First-principles data

ordered Al₀.₅Ga₀.₅As (010) surface (space group Cm), 6.0 Å thick layer by HSE06@PBE => calculated lowest direct bandgap 1.997 eV
Ta₂VNbO₁₀ (space group Amm2) by PBE => crystallographic density Dx 4.718 g/cc, mean NN distance 1.822 Å, a 7.063 Å, b-axis length 7.115 Å, c-axis length 9.324 Å, Ta–neighbour distance averaged over the 5 closest atoms 1.941 Å
ordered SnS₁.₅Se₀.₅ (space group C2/m), As(S) defect (site 2 of 3), with 16.7% arsenic by PBE+D3(BJ) => a 24.79 Å, b-axis length 3.691 Å, c-axis length 6.385 Å, average bond length at the dopant site (3 nearest neighbors) 2.754 Å, relative variation of the volume per atom 0.934 %
Ti5Se4 (space group I4/m), neutral Ti interstitial, 27-atom cell by r2SCAN => maximum displacement of a host atom from its unrelaxed position 0.159 Å
FeCoNi₂ (110) surface (space group Pmmm), 8.0 Å thick layer by PBEsol => net magnetic moment μ 1.42 μB/atom
BaFe₂PAs (100) surface (space group I4mm), 3.8 Å thick layer by PBEsol => electronic density of states near the Fermi level (within about 0.2 eV) 0.781 states/eV per atom, spin polarisation in the vicinity of the Fermi level -50.80 %, maximum site-projected spin moment 2.072 μ_B
NiO, (001) film, about 10 Å thick by PBEsol (remark: doubtful) => electronic density of states near the Fermi level (within about 0.2 eV) 1.028 states/eV per atom
CdS, (11-20) film, about 8 Å thick, with Te for the outermost S by PBE => VBM depth below vacuum 5.57 eV
AuAg₆ (11-20) surface (space group R-3), 3.8 Å thick layer by PBE (remark: doubtful: it includes the strain energy of another functional's geometry) => surface energy 0.82 J/m2
SrSi2 (space group P4332), (001) surface, 9.7 Å film by revTPSS (remark: doubtful: it includes the strain energy of another functional's geometry) => surface energy 0.90 J/m2
CdAl₂ (space group Immm) by RPBE (remark: doubtful: it relaxed to a cell whose proportions differ from the given one's by over 8%) => bulk modulus 55 GPa
ordered Ga₀.₇₅Al₀.₂₅As (space group P-4m2), (001) biaxial strain, ε∥ = +1% by PBEsol => a 4.066 Å, c-axis length 11.15 Å